* GaSb-I, W_Ga center, defect charge +1, spin moment 2 μ_B, concentration 1·10²⁰ cm⁻³, RTA solution at T = 300 K, neglecting scattering by free electrons and holes: r2SCAN + T-matrix and Boltzmann transport (remark: this method missed its lab check on dopants that give free carriers; the defect's scattering is probably a little low; leaves out scattering by the defect's spin or reorientation) frequency up to which the spectral thermal conductivity integrates to 50% of κ_lat 1.0 THz, mean free path below which phonons carry 50% of the heat 330 nm
* β-Ga2O3, W_Ga center, octahedrally coordinated Ga site, +2 charge state, 1 unpaired electron, free-carrier scattering excluded, defect density 1×10²⁰ /cm³, at 300 K, relaxation-time approx.: r2SCAN + T-matrix and Boltzmann transport (remark: this method missed its lab check on dopants that give free carriers; the defect's scattering is probably a little low; leaves out scattering by the defect's spin or reorientation) frequency up to which the spectral thermal conductivity integrates to 50% of κ_lat 2.0 THz, mean free path below which phonons carry 50% of the heat 69 nm
* zincblende BN, Fe_i center, charge state +1, 1 unpaired electron, free-carrier scattering neglected, defect concentration 1 × 10²⁰ cm⁻³, T = 300 K, RTA: r2SCAN + T-matrix and Boltzmann transport (remark: this method missed its lab check on dopants that give free carriers; the defect's scattering is probably a little low; leaves out scattering by the defect's spin or reorientation; rough, as an atom is too loosely held to be harmonic) frequency up to which the spectral thermal conductivity integrates to 50% of κ_lat 15 THz, mean free path below which phonons carry 50% of the heat 31 nm
* sphalerite ZnTe, Sb_Te center, -1 charge state, 1 × 10²⁰ defects per cm³, at 300 K within the relaxation time approximation, excluding scattering by free carriers: r2SCAN + T-matrix and Boltzmann transport (remark: this method missed its lab check on dopants that give free carriers; the defect's scattering is probably a little low; the change in the bonds probably reaches beyond the atoms calculated) frequency up to which the spectral thermal conductivity integrates to 50% of κ_lat 0.98 THz, mean free path below which phonons carry 50% of the heat 390 nm